Computed values

When ScIn3N4 (space group P3m1) (+1.6% biaxial strain in the (0001) plane, other dimensions held) is calculated with DFT (PBEsol), the mean nearest-neighbour distance is 2.150 Å, the shortest N–neighbor distance in the first coordination shell is 2.096 Å and the d_max from N to its first coordination shell is 2.189 Å.

When Ni₄Co₃Ge₄ (space group P3m1) ((11-20) in-plane biaxial strain of +1%, no out-of-plane cell relaxation) is calculated with DFT (PBEsol), the mean nearest-neighbour distance is 2.352 Å, the shortest Co–neighbor distance in the first coordination shell is 2.272 Å and the d_max from Co to its first coordination shell is 2.620 Å.

When NiPdGe₂ (space group P2₁/m) ((010) in-plane biaxial strain of +3%, no out-of-plane cell relaxation) is calculated with DFT (PBEsol), the mean nearest-neighbour distance is 2.423 Å, the shortest Ge–neighbor distance in the first coordination shell is 2.361 Å and the d_max from Ge to its first coordination shell is 2.852 Å.

When NbO₂ (space group Pbca) ((001) in-plane biaxial strain of +2%, no out-of-plane cell relaxation) is calculated with DFT (PBE), the mean nearest-neighbour distance is 2.085 Å, the shortest O–neighbor distance in the first coordination shell is 2.045 Å and the d_max from O to its first coordination shell is 2.231 Å.

We ran DFT (PBE) on Cd₄Se₃S (space group Pm-3m) (using the Sn₄Se₃S cell parameters) and found that its mean nearest-neighbour distance is 2.997 Å and its average of the 6 shortest interatomic distances from the Cd site is 2.997 Å.

When TiScLa₂O₆ (space group P4/mmm) (using the La₂ScAlO₆ cell parameters) is calculated with DFT (PBE), the mean nearest-neighbour distance is 2.119 Å and the average of the 6 shortest interatomic distances from the Ti site is 1.957 Å.

When AlScO₃ (space group R3) ((0001) in-plane biaxial strain of -1.5%, no out-of-plane cell relaxation) is calculated with DFT (PBEsol), the mean nearest-neighbour distance is 1.912 Å, the shortest Sc–neighbor distance in the first coordination shell is 1.972 Å and the d_max from Sc to its first coordination shell is 2.193 Å.

We ran DFT (PBEsol) on Fe2PtNi2 (space group R-3m) (on the lattice of Fe2CoNi2) and found that its mean nearest-neighbour distance is 2.397 Å and its average of the 12 shortest interatomic distances from the Pt site is 2.540 Å.

When CoFeB₂ (space group P2₁/m) (+4.5% [001] uniaxial strain, lateral dimensions fixed) is calculated with DFT (PBEsol), the mean nearest-neighbour distance is 1.965 Å, the shortest Co–neighbor distance in the first coordination shell is 2.118 Å and the d_max from Co to its first coordination shell is 2.161 Å.

When B2 NiMn (space group Pm-3m) (on the lattice of NiAl) is calculated with DFT (PBEsol), the mean nearest-neighbour distance is 2.479 Å and the average of the 8 shortest interatomic distances from the Mn site is 2.479 Å.

We ran r2SCAN meta-GGA on GaAl₅N₆ (space group P4/mmm) (using the Al₅InN₆ cell parameters) and found that its mean nearest-neighbour distance is 2.057 Å and its average of the 6 shortest interatomic distances from the Ga site is 2.117 Å.

When Ti₂CN (space group P4/mmm) (+2% [100] uniaxial strain, lateral dimensions fixed) is calculated with DFT (PBEsol), the mean nearest-neighbour distance is 2.124 Å, the shortest Ti–neighbor distance in the first coordination shell is 2.124 Å and the d_max from Ti to its first coordination shell is 2.145 Å.

We ran DFT (PBEsol) on Hf₂ZrC₃ (space group P-3m1) (using the ZrTa₂C₃ cell parameters) and found that its mean nearest-neighbour distance is 2.252 Å and its average of the 6 shortest interatomic distances from the Hf site is 2.250 Å.

We ran rVV10 on Cd₃SnSe₂Te₂ (space group Pm) (using the SnGe₃Se₂Te₂ cell parameters) and found that its mean nearest-neighbour distance is 2.893 Å and its average of the 3 shortest interatomic distances from the Cd site is 2.953 Å.

We ran PBE+D3(BJ) on Bi₃Te₂Se (space group P3m1) ((0001) in-plane biaxial strain of +1%, no out-of-plane cell relaxation) and found that its mean nearest-neighbour distance is 3.049 Å, its shortest Se–neighbor distance in the first coordination shell is 2.923 Å and its d_max from Se to its first coordination shell is 2.940 Å.

When HfTiO4 (space group Pmmm) (+2.25% shear strain between [100] and [001]) is calculated with DFT (PBEsol), the mean nearest-neighbour distance is 1.991 Å, the shortest Hf–neighbor distance in the first coordination shell is 2.021 Å and the d_max from Hf to its first coordination shell is 2.082 Å.